Formula; Symmetry; System; Functional; Remark; Result
α-quartz SiO2(0001) with a geminal silanol density of 9.7 nm⁻²; -; "band of the bend of OH bonded to Si (the higher in wavenumber of 2 such; one mode per cell) at the reacting site after the step O-H* + SiMe3(NMe2) → O-SiMe3* + HNMe2, simulation cell of 1.4 nm²"; rev-vdW-DF2; "such values missed their lab check in r2SCAN+rVV10; the product may have lower forms"; harmonic frequency ω 1054 cm^-1
titanium at the coincidence-lattice interface between Ru(0001) and the N-terminated (0001) face of WC-type TaN; -; 1 solute per 1.01 nm², 16:13 surface unit cell match, twist angle 13.9°, TaN strain 2.2% and 2.2%; RPBE; "the same calculation in r2SCAN missed its lab check; an idealized interface, with no sites tried inside the TaN; the fracture surfaces are metastable"; change in ideal work of separation per segregant atom, Rice-Wang thermodynamic model, segregant on the TaN fracture surface (negative if embrittling) -0.39 eV
InP; -; H_i-N_P, charge 0, spin 1/2, about C3v symmetry, nucleus: P with 4 In at 2.55 to 2.56 Å, 6.34 Å from the atom with the most spin, mean of 3 alike; DFT-HSE06; the isotropic part lacks core polarization; "smallest-magnitude principal value of the ³¹P hyperfine tensor 44.3 MHz; intermediate-magnitude principal value of the ³¹P hyperfine tensor 45.0 MHz; largest-magnitude eigenvalue of A(³¹P) 59.5 MHz"
RuSi; Pm-3m, #221; gold diffusion via vacancies, substituting for Si, as a complex with a vacant Si site; PBEsol on r²SCAN geometries; "not checked against measurements; may not be converged with the cell's size"; vacancy–solute binding energy, positive for attraction -0.12 eV
reaction Ru(chd)(CO)3* → Ru(cyclo[CH2CHCHCHCHCH])(CO)3* + H* on Ru(10-15) precovered with 11.8 H per nm²; -; 1.69 nm² cell, chd: 1,3-cyclohexadiene; rev-vdW-DF2; "this method missed its lab check on clean surfaces' barriers; it binds differently on the clean surface"; TS energy shift, covered minus clean surface, gas-referenced 1.50 eV
H-terminated Si(100)-(2×1) (one H per dimer atom); -; "etch step Br2(g) → Br (on a further Si and a further Si) + Br (on a further Si), with the surface's Si-Si parted (the first reaction of Br2 near the Si-Si back bond of (*Si)2SiBr2; once the site has reacted with 1 HBr), in-plane cell area of 1.18 nm²"; HSE06-D3(BJ)//r²SCAN+rVV10; "r2SCAN+rVV10 missed its lab check on barriers; a lower path may exist; another bond may react more easily"; "ΔE‡ relative to the adsorbed reactants 0.57 eV; TS energy relative to isolated reactants 0.11 eV; reverse barrier 0.86 eV; overall Ea (max. rise from any state to a later state) 0.57 eV"
monoclinic ZrO2; -; Mg_Zr defect, spin magnetic moments of 0 and 1 μB in charge states 0 and -1, respectively; DFT-HSE06; "one charge is never the lowest (negative U); from an extrapolated curve; such values missed their lab check"; "relaxation energy in charge state 0, from the equilibrium geometry of charge state -1 2.81 eV; relaxation energy in charge state -1, from the equilibrium geometry of charge state 0 4.09 eV"
non-crystalline SiOCN with 11 atom % H (represented by Si40O40N18C10H14); -; reaction Si-C + HCl → Si-Cl + H-C of one molecule with one Si-C bond, at one 1.88 Å bond picked as typical, with the attacked Si bonded to 2 O, 1 N and 1 C, and the leaving C to 4 Si at angles of 105°, 111° and 122° to the bond, in the product; r²SCAN+rVV10; the glass is a bond-switching model; "Si···C separation of the attacked centre and the leaving atom 2.84 Å; Si–Cl_mol distance at the attacked Si 2.06 Å; distance between the Cl of the molecule and the transferred H 2.84 Å; C···H distance (leaving atom to transferred atom) 1.08 Å"
β-Ga2O3 (C2/m) with substitutional P_Ga at a concentration of 3.2×10²¹ cm⁻³ (8.33% of Ga sites); -; periodic supercell, dopant charge state q = 0, site next to 4 O, undoped r2SCAN cell parameters, site point group m, SOC not included; LAK on r²SCAN geometries; "not checked against measurements; another form is close in energy, and other methods may prefer it"; "calculated centroid of the second-lowest in-gap impurity band, measured from the valence band maximum 1.84 eV; calculated bottom of impurity band 2 in the band gap, counted from lowest, above the valence-band edge 1.49 eV; calculated top of the second-lowest impurity band in the gap above the valence band edge 2.05 eV; electron occupancy of the next-to-lowest impurity band in the gap 100 %; localisation on P of the next-to-lowest impurity band in the gap 32 %; weight on atoms neighboring P of the second-lowest impurity band in the band gap 27 %"
In-Ga-Zn oxide (amorphous, 4:1:1 metal atomic ratio); -; Zn atom (bonded to 4 O at 1.92 to 2.07 Å), quenched structure 7, no defects; LAK on r²SCAN geometries; "such values missed their lab check; a learned potential made the glass"; ⁶⁷Zn C_Q 19.8 MHz
β-Si3N4(0001) with surface densities of 6.0 nm⁻² for NH2 and 6.0 nm⁻² for NH; -; "band of the Si-N stretch of NH2 bonded to Si (mixed with the antisymmetric Si-N stretch of NH bonded to two Si; 3 modes per cell) at the reacting site after the step N-H* + N-Hf(NH2)3* → (N)2Hf(NH2)2* + NH3 (earlier: HfCl4 binds at N-H and loses Cl as HCl, then NH3 replaces the grafted group's Cl with NH2, releasing HCl (three times)), simulation cell of 1.5 nm²"; rev-vdW-DF2; "not checked against measurements; the product may have lower forms; less sure, as it couples to atoms that were held"; IR intensity per cell with the field normal to the surface 20 km/mol
hydroxylated wurtzite ZnO(0001), with 5.6 bridging OH per nm²; -; band of the Hf-O stretch of OH bonded to Hf and Zn (one mode per cell) at the reacting site after the step O-H* + HfCl4 → O-HfCl3* + HCl, 1.1 nm² cell; r²SCAN+rVV10; "the slab has an unscreened polarization field; the product may have lower forms"; "bond length averaged over the stretching bonds 1.997 Å; bond-parallel Cartesian force constant k∥ between the two bonded atoms 15.0 eV/Å²"
a single Ag adatom on Al(100); -; -; transition-state theory on r²SCAN+rVV10; "this method missed its lab check on barriers; the prefactor is assumed, and may be tenfold off"; "exchange rate per path with a surface atom at 25 °C 12000 s⁻¹; exchange rate per path with a surface atom at 100 °C 580000 s⁻¹; exchange rate per path with a surface atom at 250 °C 4.9e+07 s⁻¹; exchange rate per path with a surface atom at 400 °C 5.7e+08 s⁻¹"
Mo at the Rh(111)/3C-SiC(111) coincidence interface with Si-terminated SiC; -; solute at an Rh site, 1.0 Å from the interface plane, 0.75 nm² of interface per solute atom, matching 4:3 surface unit cells, rotated 30°, SiC at 0.7% and 0.7% strain; DFT-r2SCAN; "not checked against measurements; an idealized interface, with no sites tried inside the SiC"; segregation energy relative to a substitutional site in bulk Rh (negative = favorable segregation) 0.22 eV
MoP; P-6m2, #187; iridium diffusion via vacancies, substituting for P, as a complex with a vacant P site; optB86b-vdW on r²SCAN geometries; "not checked against measurements; an upper bound; activation energies built on it missed their lab check"; "in-plane migration barrier, (001) plane 1.90 eV; upper bound on the 3D migration barrier 3.57 eV; energy of the highest solute–vacancy exchange transition state above the lowest-energy solute–vacancy pair 1.29 eV"
monoclinic HfO2; -; Sr_Hf-Nb_Hf, charge -1, atom: O with 1 Nb at 1.87 Å, 1 Hf at 2.11 Å and 1 Sr at 2.47 Å, 1.9 Å from the defect; PBEsol ΔSCF on r²SCAN geometries; such values missed their lab check; "O 1s BE shift referenced to the same crystallographic site in the pristine host -0.08 eV; O 1s XPS chemical shift vs. the mean of all oxygen sites in the defect-free crystal -0.32 eV"
interstitial H near the interfaces of the Si(001)/SiO2/Hf0.5Zr0.5O2 stack; -; d = 0.7 Å into a-SiO2 from interface #1, Si(001) (upper face)/SiO2, CN = 2 (to Si) for q = +1, CN = 1 (to Si) for q = -1; DFT-HSE06; "one site in one model; not converged with the cell's size; its depth differs with its charge; this method missed its lab check; includes rebonding"; offset ΔQ of the potential energy minima in the configuration coordinate diagram, +1/-1 16.7 amu^½ Å
second intermediate in Si–O bond cleavage of Si(OH)3-OSi(OH)3 (SiO2 cluster model) by HF in water; -; "2 further explicit waters, etchant at 1 mol/L, associative path; at this point: adduct"; ωB97M-V/SMD//B3LYP-D4; -; "WBI(Si–O_leaving) 0.33; IAO atomic charge at the Si centre 1.94 e; IAO charge on the leaving O -0.86 e; Wiberg bond index (WBI) for the new Si-F bond 0.54"
GaN; -; Be_Ga-Al_Ga, charge 0, spin 1/2, about Cs symmetry, nucleus: Ga with 4 N at 1.93 to 1.95 Å, 1.94 Å from the atom with the most spin, mean of 2 alike; DD-PBE0 on HSE06 geometries; the isotropic part lacks core polarization; "A_iso(⁶⁹Ga) -91.2 MHz; Ga-69 dipolar hyperfine constant A_dip (A∥ = A_iso + 2A_dip) -0.69 MHz"
Ge; -; In_Ge-Bi_Ge, most favourable atomic arrangement for each defect charge; DFT-HSE06; -; "relaxation volume ΔV_rel of the 0 charge state 26.4 Å^3; biaxial strain coefficient of the formation energy, (001) plane, tensile strain positive, charge state q = 0 -156 meV/%; rate of change of the formation energy with uniaxial-stress tensile strain along [110], q = 0, lowest value over orientations -80 meV/%; strain derivative of the defect formation energy for uniaxial stress along [110] (tensile strain positive), charge state 0, maximum over defect orientations -72 meV/%"
amorphous In-Ga-Zn oxide (In:Ga:Zn = 1:4:1); -; "O atom (neighbours Ga at 1.85 Å (which has 4 O), Ga at 1.92 Å (5 O), Ga at 1.95 Å (4 O); 3.72 Å from the defect) at interstitial H (charge -1; as H on metal; nearest metals In at 1.9 Å, Ga at 1.9 Å, Zn at 2.6 Å, Ga at 2.8 Å and Zn at 3.1 Å)"; r²SCAN ΔSCF; "not checked against measurements; a learned potential made the glass; usually not the lowest form at this charge; includes a lasting rearrangement of the glass; without the cell's charged background, about 0.2 eV higher per unit of positive charge"; O 1s core-level binding energy shift relative to the O average in the defect-free film -0.14 eV
amorphous In-Ga oxide (In:Ga = 1:2); -; "Ga atom (bonded to 4 O; 1.98 Å from the defect) at an O vacancy (charge +2; the missing O was bonded to 3 Ga; nearest metals Ga at 2.0 Å, Ga at 2.1 Å, Ga at 2.2 Å, In at 3.2 Å and Ga at 3.7 Å)"; DFT-r2SCAN; "not checked against measurements; a learned potential made the glass; includes a lasting rearrangement of the glass; without the cell's charged background, about 0.2 eV higher per unit of positive charge; with the core hole its sign may differ"; "Ga 1s BE shift (initial state only) vs. mean Ga BE of the defect-free film 0.56 eV; Ga 1s BE shift (initial state only, same atom, defective minus pristine) 0.75 eV"
In-Ga-Zn oxide (amorphous, 2:1:2 metal atomic ratio); -; "O atom (bonded to 3 In and 1 Ga; 3.15 Å from the defect) at an O vacancy holding two H (charge +2; as one H on metal and a hydroxyl; the missing O was bonded to 1 In, 1 Ga and 1 Zn; nearest metals Ga at 1.7 Å, In at 2.3 Å, Zn at 2.4 Å, In at 3.3 Å and Zn at 3.4 Å)"; DFT-r2SCAN; "such values missed their lab check; a learned potential made the glass; the sign means little, as η is near 1"; "¹⁷O C_Q 3.54 MHz; EFG asymmetry parameter η 0.90"
amorphous In-Ga-Zn oxide (In:Ga:Zn = 3:1:1); -; "O atom (bonded to 3 In; 2.87 Å from the defect) at interstitial H (charge +1; as a hydroxyl; nearest metals In at 2.4 Å, Zn at 2.5 Å, Zn at 2.6 Å, In at 2.6 Å and In at 2.6 Å)"; HSE06 on r²SCAN geometries; "such values missed their lab check; a learned potential made the glass"; ¹⁷O C_Q 5.26 MHz
F-covered monoclinic ZrO2(-111), 18.0 F atoms/nm²; -; "reaction Zr(OCH3)3* + F* → Zr vacancy + ZrF(OCH3)3(g) at a top Zr atom (originally bonded to 6 F; already out on the surface, 6.4 Å from its lattice site), on a reconstructed surface, cell area 1.33 nm²"; ωB97M-V//r²SCAN+rVV10; "not checked against measurements; includes a rearrangement of the surface; the surface has many rebuilt forms, and lower ones may exist; the surface is metastable, as it has a lower form"; desorption energy (E_des) of the etch product 3.67 eV
AlN; -; Sc_Al-Hf_Al, charge 0, spin 1/2, about C1 symmetry, nucleus: Al with 4 N at 1.88 to 1.89 Å, 5.32 Å from the atom with the most spin; DD-PBE0 on HSE06 geometries; the isotropic part lacks core polarization; "²⁷Al Fermi contact coupling A_iso 18.2 MHz; ²⁷Al anisotropic hyperfine constant b (A∥ = a + 2b) 0.86 MHz"
Ge(SiH3)(OH)2–SiH3 + H2O (aqueous Ge–Si cleavage, SiGe cluster model); -; alternative direct route with no adduct rather than the lowest route found, in neat water with 4 additional explicit waters; LC-ωPBE-D3(BJ)/SMD//B3LYP-D4; "this method missed its lab check; ωB97M-V's barriers for Ge and SiGe are far above those from measured etch rates"; Gibbs free energy barrier at 25 °C (largest rise from the reactants or any preceding minimum) 163.7 kJ/mol
substitutional Ag at a site 2.5 Å below the Mo(111) surface; -; -; rev-vdW-DF2; this method missed its lab check on pure metals; "reaction energy ΔE for host + Ag(s) → Ag-substituted host + Mo(s) 2.22 eV; solute segregation energy (zero at the corresponding site 5.2 Å deep, negative where this site is more stable) 0.06 eV"
a-In-Ga-O (cation ratio In:Ga = 1:5); -; "O atom (bonded to 3 Ga; 3.55 Å from the defect) at interstitial H (charge -1; as a hydroxyl; nearest metals Ga at 2.4 Å, Ga at 2.6 Å, Ga at 2.7 Å, Ga at 2.7 Å and Ga at 2.8 Å)"; DFT-r2SCAN; "not checked against measurements; a learned potential made the glass; metals trap two of the electrons, and in HSE06 such forms are almost never as stable as charge +1; without the cell's charged background, about 0.2 eV higher per unit of positive charge; with the core hole its sign may differ"; "O 1s BE shift (initial state only) vs. mean O BE of the defect-free film 0.33 eV; O 1s BE shift (initial state only, same atom, defective minus pristine) 0.03 eV"
reconstructed amorphous Al2O3 with OH, then OH replaced by Br at 0.9 per nm²; -; recoil ejection of Br from the surface, 6.992 eV Br recoil perpendicular to and away from the surface, site 0.55 Å below the outermost atom, 1 Br–Al surface bond, cell area 1.11 nm², 0 K, one run; r²SCAN molecular dynamics; "the fragment may still share charge with the slab where its flight was stopped; a learned potential made the glass"; "change in potential energy ΔU at t = 113.8 fs 4.23 eV; change in potential energy ΔU at t = 134.8 fs 4.38 eV"
sinoite (Si2N2O); -; P_Si-C_N, charge +1, spin 1/2, about C1 symmetry, nucleus: Si with 1 O at 1.62 Å, 2 N at 1.71 to 1.72 Å and 1 C at 1.83 Å, 1.83 Å from the atom with the most spin, mean of 2 alike; r²SCAN on HSE06 geometries; -; Voronoi spin population of the atom 0.004 electrons
gas-phase formation of WO(CH3O)2Cl2 and HCl from WO(CH3O)Cl3 and CH3OH by protonolysis; -; -; r²SCAN-D4//ωB97X-D3(BJ); the same calculation in ωB97M-V missed its lab check on transition metals' reaction enthalpies; H(products) − H(reactants) at 298 K -29.8 kJ/mol